Calculated properties

CF4 adsorbed on amorphous SiO2 with 4.1 Si-CH3 per nm², coverage 0.69 per nm², intact / r2SCAN+rVV10 (remark: not checked against measurements; one small patch, and a learned potential made the glass) / adsorption energy (negative if bound): -0.33 eV
Cu(111) (clean surface), ordered monolayer of the phosphonic acid C12H11O3P (R-PO(OH)2 → RPO3H* + ½ H2, R = biphenyl-4-yl), molecules packed at 5.21 per nm², 2 to a cell / BEEF-vdW on rev-vdW-DF2 geometries (remark: not checked against measurements) / monolayer formation energy per molecule from the uncoated substrate and the vapor (negative values favorable): -0.19 eV / WF of the uncoated surface: 4.99 eV
NiAl (Pm-3m), Na migration by the vacancy mechanism, on Ni's site, paired with a vacancy of Ni / PBEsol on r2SCAN geometries (remark: the same calculation in r2SCAN missed its lab check; an upper bound) / activation energy of diffusion at a fixed vacancy concentration: 2.63 eV
clean (0001) face of Al2O3 in the alpha phase, surface Al atom (bonded to 3 O, and to N of the adsorbate; 0.3 Å above the adsorbate-free surface's top heavy atom) beside intact adsorbed NH3, surface concentration Γ = 0.73 nm⁻² / HSE06 ΔSCF on r2SCAN+rVV10 geometries (remark: its calibration, in a metal, may not carry over) / Al 2p3/2 XPS binding energy referred to the vacuum level of the surface before adsorption and calibrated to a single measured peak: 78.36 eV
(Ca, Si)-codoped w-GaN with Ca on 8.33% and Si on 8.33% of cation sites, zero external stress, random alloy modelled by one Ga40Ca4Si4N48 SQS / DFT (r2SCAN) (remark: not checked against measurements) / cell parameter a: 3.208 Å / lattice parameter c: 5.222 Å
the gas-phase dissociation SnI⁺ → Sn + I⁺ / ωB97M-V//ωB97X-D3(BJ) (remark: not checked against measurements; an atom's spin-orbit lowering may be too small) / energy change on dissociation at 0 K: 5.96 eV
an As dangling bond (backed by two Ga and one In) with added F near the interface of Al2O3 on In0.5Ga0.5As(110), 0.6 Å into the In0.5Ga0.5As from interface 1, the upper (110) face of In0.5Ga0.5As against Al2O3 / hybrid DFT (HSE06) (remark: one site in one model; the passivant doesn't stay bonded at the defect; the defect moves or rebonds away from this site; this method missed its lab check) / isotropic HFCC (75As) of the atom with the largest spin population, charge state -1: 39.7 MHz
the reaction Sc(CH3CH(CH2)CH3)I2* + H* → ScI2* + CH3CH(CH3)CH3* on Al/Sc-terminated Al3Sc(111) / harmonic transition-state theory on r2SCAN+rVV10//rev-vdW-DF2 (remark: the same calculation in rev-vdW-DF2 missed its lab check on barriers; the saddle is only one stage's, and another may be higher; DFT didn't follow the whole path) / log10 of the forward rate constant in site⁻¹ s⁻¹ at 200 °C and unit coverages: 4.3 / log10 of the forward rate constant in site⁻¹ s⁻¹ at 300 °C and unit coverages: 5.9 / log10 of the forward rate constant in site⁻¹ s⁻¹ at 400 °C and unit coverages: 7.0 / lg(k_rev/s⁻¹) at 300 °C, site-normalised, unit coverages: 7.3
amorphous Ta2O5 with 4.7 OH per nm², reaction C5H7O2* + H2O → Hacac + OH* at a full inhibitor layer of acetylacetone (enol) (bound by Hacac + OH* → C5H7O2* + H2O; 3.1 per nm²), 1.27 nm² cell / rev-vdW-DF2//r2SCAN+rVV10 (remark: r2SCAN+rVV10 missed its lab check on layers' densities and losses; one patch of a glass that a learned potential made; the slab has a lower form) / reaction energy with the products still adsorbed, referenced to the separated reactants: -0.37 eV / ΔE_rxn (separated reactants → separated products): 0.84 eV / reaction energy from the separated reactants to the separated products, with the surface annealed: 0.71 eV / energy cost of desorbing the volatile by-product: 1.21 eV
monoclinic HfO2 (P21/c, monoclinic), nitrogen interstitial, energetically preferred configuration in each charge state / DD-r2SCAN (remark: not checked against measurements) / charge-state +2 relaxation volume, Fermi level pinned to the valence band edge: 3.7 Å^3 / relaxation volume of the defect with charge +2, electron chemical potential at the CBM: 6.2 Å^3
a-In-Ga-O (In:Ga = 3:1) containing an H_i defect, number of atoms: 180, sample index: 2 / DD-PBE0 + transition-state theory with r2SCAN prefactors (remark: a learned potential made the glass; the activation energy is too high, to judge by measurements) / Ea of defect diffusion in charge state +1, 100–400 °C: 1.20 eV / base-10 logarithm of the diffusivity prefactor D0 in cm²/s in the +1 charge state, 100–400 °C: -1.9
MoO2Br2 adsorbed on Mo(110) already carrying 8.0 O adatoms per square nanometre, A = 1.12 nm² / r2SCAN+rVV10//rev-vdW-DF2 (remark: the same calculation in rev-vdW-DF2 missed its lab check on clean surfaces; the layer rearranges into a higher form than its reference, and a lower one may exist; it may split as it lands) / adsorption energy E_ads (negative = bound): -4.36 eV / change in adsorption energy relative to the clean surface (positive = weaker binding): 1.68 eV
IrAl (Pm-3m, cubic), free-standing [100] NW (diameter 1.17 nm), 24-atom Al12Ir12 repeat unit / DFT (r2SCAN) / fraction of bulk bonds broken in the ideal cut (bond cutoff 3.11 Å): 22 % / ratio of undercoordinated to total atoms Nuc/N_tot for the ideal bulk truncation: 67 %
SiF3CH3* on Ir(111) / optB88-vdW//rev-vdW-DF2 (remark: the same calculation in rev-vdW-DF2 missed its lab check) / adsorption energy E_ads (negative = bound): -0.39 eV / formation energy ΔEf with respect to gaseous CH4, SiH4, HF and H2: -4.41 eV
Ru (Fm-3m, cubic), ISF lying in the (111) plane, ε∥ = +2% (biaxial, in-plane, tension positive) / PBEsol on r2SCAN geometries (remark: not checked against measurements) / planar fault energy: -720 mJ/m²
W replacing Ga, plus added H, near the interface of an amorphous HfO2 layer on amorphous InGa3Zn2O8, at a depth of 1.5 Å in amorphous InGa3Zn2O8 from interface 1 / hybrid DFT (HSE06) (remark: one site in one model; this method missed its lab check) / isotropic HFCC (183W) of the atom with the largest spin population, charge state +1: -106.0 MHz
perovskite-structured CdTiO3, stress-free, space group Pna21, pseudocubic axes a ≤ b ≤ c / DFT-LDA (remark: the same calculation in r2SCAN+rVV10 missed its lab check; the cell is polar, so this may be a frozen ferroelectric's response) / a-axis soft-mode frequency: 78 cm⁻¹ / soft-mode frequency ωs in the b direction: 78 cm⁻¹ / soft-mode frequency ωs in the c direction: 92 cm⁻¹ / ratio of the soft-mode dielectric strength to the ionic permittivity along a: 0.27 / Δε_soft/ε_ion along b: 0.27 / fraction of the c-axis ionic permittivity due to the soft mode: 0.41
Br substituting for one Si atom at a depth of 2.5 Å in Si-terminated tetragonal MoSi2(112) / RPBE on rescaled rev-vdW-DF2 geometries (remark: the same calculation in rev-vdW-DF2 missed its lab check on pure metals) / formation energy of substitutional Br on the Si site relative to HBr(g) − 1/2 H2(g) and Si(s): 4.20 eV / E_segr from a like site at 4.4 Å depth to this site (negative if exothermic): -0.11 eV
short-circuited MoSi2(110)/wurtzite AlN(0001)/MoSi2(110) capacitor, 8 cation planes thick, tetragonal MoSi2 strained to fit the film, abrupt single-domain model, polarized from bottom to top, with one N moved from the film's outermost layer into the electrode at the bottom interface, one per 75 Å², neutral cell / RPBE on r2SCAN+rVV10 geometries (remark: not checked against measurements; an electrode reconstructed) / energy to transfer that N atom into the electrode: 3.28 eV
Si(nPr)(OMe)3 adsorbed on bare α-MoO3(010), coverage 0.77 per nm², reacted: split into SiC3H9O3 (on Mo and O) and C3H7O (with O from the surface, unbound), 1 Si-C bond opened / rev-vdW-DF2//r2SCAN+rVV10 (remark: not checked against measurements; other products may be lower) / reaction energy for chemisorption from the gas, with reaction at the surface (negative = exothermic): -0.91 eV
(In, La)-codoped w-AlN with In on 4.17% and La on 4.17% of cation sites, zero external stress, random alloy modelled by one Al44In2La2N48 SQS / r2SCAN+rVV10 / √(C33^D/ρ): 10.06 km s⁻¹
Pt(111) with a terrace F coverage of 3.7 nm⁻², etch step *PtF2 + *F → PtF3(g) (the Pt is an adatom, and takes F from the terrace), cell area 1.07 nm² / transition-state theory on RPBE//r2SCAN+rVV10 (remark: not checked against measurements; its electronic state is in doubt; the products lie above the transition state) / log10 of the barrier-crossing rate constant in s⁻¹ at 25 °C: -0.8 / log10 of the barrier-crossing rate constant in s⁻¹ at 250 °C: 5.0 / log10 of the barrier-crossing rate constant in s⁻¹ at 600 °C: 8.1
adsorbate-free cubic-phase TaN(100) with structural distortion, surface Ta atom (bonded to 5 N, and to F of the adsorbate; 0.5 Å below the adsorbate-free surface's top heavy atom; one of 2 alike) beside reacted XeF2 (split into Xe (on Ta) and 2 × F (on Ta)), surface concentration Γ = 0.65 nm⁻² / r2SCAN ΔSCF on r2SCAN+rVV10 geometries (remark: its lab check passed, but had no case like this; the thin slab distorts; the surface is metastable, as it has a lower form; the slab is probably too thin, so it may be 0.4 eV off; other products may be lower) / EB(Ta 4f7/2) − EB(substrate Ta 4f7/2): 0.31 eV / initial-state contribution to the Ta 4f7/2 core-level shift relative to the substrate peak: 0.15 eV / Ta 4f7/2 core-level shift from the substrate line (final-state part only): 0.16 eV
gaseous SiMe2Cl2, name: dichlorodimethylsilane / binary-encounter-Bethe (BEB) theory on Hartree-Fock orbitals with an ωB97M-V threshold (remark: not checked against measurements) / total electron ionization cross section at 100 eV: 14.0 Å² / total electron ionization cross section at 200 eV: 10.9 Å² / total electron ionization cross section at 500 eV: 6.24 Å² / total electron ionization cross section at 1000 eV: 3.75 Å²